Calculated properties

gas-phase dissociative ionization e⁻ + InCl2(OtBu) → InCl2⁺ + OtBu + 2 e⁻ by ωB97M-V//ωB97X-D3(BJ) (remark: not checked against measurements) => reaction threshold energy from thermochemistry at 0 K 11.13 eV
the gas-phase ion-pair formation e⁻ + Ti(MeCp)I3 → TiI3⁻ + MeCp⁺ + e⁻ by B2GP-PLYP-D3(BJ)//ωB97X-D3(BJ) (remark: not checked against measurements; the double hybrid and the other functionals disagree; a ground state's spin is unsure) => reaction threshold energy from thermochemistry at 0 K 9.41 eV
the gas-phase dissociative ionization e⁻ + ZnPh2 → ZnPh + Ph⁺ + 2 e⁻ by r2SCAN-D4//ωB97X-D3(BJ) (remark: not checked against measurements) => reaction threshold energy from thermochemistry at 0 K 11.54 eV
gas-phase ion-pair formation e⁻ + AlF3(PMe3) → AlF2(PMe3)⁺ + F⁻ + e⁻ by r2SCAN-D4//ωB97X-D3(BJ) (remark: not checked against measurements) => reaction threshold energy from thermochemistry at 0 K 9.34 eV
the gas-phase dissociative electron attachment e⁻ + V(O)H → VO + H⁻ by ωB97M-V//ωB97X-D3(BJ) (remark: not checked against measurements) => reaction threshold energy from thermochemistry at 0 K 1.84 eV
the gas-phase dissociative ionization e⁻ + NbO(OMe)2 → Nb(OMe)2 + O⁺ + 2 e⁻ by B2GP-PLYP-D3(BJ)//ωB97X-D3(BJ) (remark: not checked against measurements) => reaction threshold energy from thermochemistry at 0 K 21.00 eV
gas-phase DEA channel AlF2(NH2) + e⁻ → AlF2 + NH2⁻ by PBE0-D3(BJ)//ωB97X-D3(BJ) (remark: not checked against measurements) => reaction threshold energy from thermochemistry at 0 K 3.86 eV
the gas-phase dissociative electron attachment e⁻ + MoOS2 → MoS2 + O⁻ by ωB97M-V//ωB97X-D3(BJ) (remark: not checked against measurements; unsure, as CCSD(T) disagrees) => reaction threshold energy from thermochemistry at 0 K 4.18 eV
gas-phase dissociative electron attachment e⁻ + H2 → H⁻ + H, parent molecule: hydrogen by ωB97M-V//ωB97X-D3(BJ) (remark: not checked against measurements) => reaction threshold energy from thermochemistry at 0 K 3.64 eV
dissociative electron attachment to gas-phase ZrI producing Zr⁻ and I by r2SCAN-D4//ωB97X-D3(BJ) (remark: not checked against measurements; includes a large, rough spin-orbit shift; a ground state's spin is unsure; an atom's spin-orbit lowering may be too small) => reaction threshold energy from thermochemistry at 0 K 2.99 eV
gas-phase dissociative ionization e⁻ + Ir(EtCp) → Ir + EtCp⁺ + 2 e⁻ by B2GP-PLYP-D3(BJ)//ωB97X-D3(BJ) (remark: not checked against measurements; includes a large, rough spin-orbit shift; a ground state's spin is unsure) => reaction threshold energy from thermochemistry at 0 K 10.95 eV
the gas-phase dissociative electron attachment e⁻ + RuCp(CO)2 → Ru(CO)2⁻ + Cp by PBE0-D3(BJ)//ωB97X-D3(BJ) (remark: not checked against measurements) => reaction threshold energy from thermochemistry at 0 K 2.69 eV